Computed values

At the ωB97M-V//ωB97X-D3(BJ) level, gaseous AlMe(OMe) (name: methoxo(methyl)aluminium) shows an Al 3s character of the orbital vacated on vertical ionization of 36 %, an Al 3p character of the orbital vacated on vertical ionization of 30 %, a C 2p character of the orbital vacated on vertical ionization of 12 %, an O 2p character of the orbital vacated on vertical ionization of 8 %, a proportion of the orbital vacated on vertical ionisation lying outside the occupied shells of the free atoms of 7 % and an RMS radius of the orbital vacated by vertical ionization of 1.8 Å.
According to ωB97M-V//ωB97X-D3(BJ), gaseous AlCl(OMe) (name: chloro(methoxo)aluminium) has an Al 3s character of the orbital vacated on vertical ionization of 49 %, an Al 3p character of the orbital vacated on vertical ionization of 24 %, a Cl 3p character of the orbital vacated on vertical ionization of 14 %, a proportion of the orbital vacated on vertical ionisation lying outside the occupied shells of the free atoms of 6 % and an RMS radius of the orbital vacated by vertical ionization of 1.7 Å.
According to ωB97M-V//ωB97X-D3(BJ), gaseous AlCl(NH2) (name: amidochloroaluminium) has an Al 3s character of the orbital vacated on vertical ionization of 46 %, an Al 3p character of the orbital vacated on vertical ionization of 25 %, a Cl 3p character of the orbital vacated on vertical ionization of 12 %, a N 2p character of the orbital vacated on vertical ionization of 4 %, a proportion of the orbital vacated on vertical ionisation lying outside the occupied shells of the free atoms of 7 % and an RMS radius of the orbital vacated by vertical ionization of 1.7 Å.
At the ωB97M-V//ωB97X-D3(BJ) level, gaseous AlCl(NHMe) (name: chloro(methylamido)aluminium) shows an Al 3s character of the orbital vacated on vertical ionization of 44 %, an Al 3p character of the orbital vacated on vertical ionization of 28 %, a Cl 3p character of the orbital vacated on vertical ionization of 12 %, a N 2p character of the orbital vacated on vertical ionization of 5 %, a proportion of the orbital vacated on vertical ionisation lying outside the occupied shells of the free atoms of 6 % and an RMS radius of the orbital vacated by vertical ionization of 1.8 Å.
At the ωB97M-V//ωB97X-D3(BJ) level, gaseous AlCl(OtBu) (name: (tert-butoxo)chloroaluminium) shows an Al 3s character of the orbital vacated on vertical ionization of 48 %, an Al 3p character of the orbital vacated on vertical ionization of 25 %, a Cl 3p character of the orbital vacated on vertical ionization of 14 %, a proportion of the orbital vacated on vertical ionisation lying outside the occupied shells of the free atoms of 6 % and an RMS radius of the orbital vacated by vertical ionization of 1.8 Å.